Simulation summary

Formula	Symmetry	Theory	Bulk modulus B0 [GPa]
MnCoB₃	Cmcm, #63	DFT (r2SCAN)	247